First-principles data

According to PBEsol, MnFe3Ni12 (P4/mmm) (+0.5% uniaxial strain along [110]) has a magnetic moment of 1.21 μB/atom.
At the r2SCAN level, Fe3MnNiPd3 (Pmm2) (+0.8% biaxial strain in the (001) plane) shows a magnetic moment of 1.87 μB/atom.
At the PBEsol level, Cl8Mn3Na2 (R-3m) (spins 120° order) shows a magnetic moment of 0.00 μB/atom.
According to mBEEF, schneiderhöhnite (As5Fe4O13) (remark: not the ground state) has a magnetic moment of 0.86 μB/atom.
At the TASK level, Hf3O8V (R-3m) shows a magnetic moment of 0.08 μB/atom.
At the LDA level, ordered VSe1.75S0.25 (P3m1) (spins ferromagnetic) shows a magnetic moment of 0.23 μB/atom.
At the PBEsol+SOC level, Al3MnPb2Y3 (P-62m) shows a magnetic moment of 0.18 μB/atom.
According to HSE12s, Fe7Ni (I4/mmm) has a magnetic moment of 2.70 μB/atom.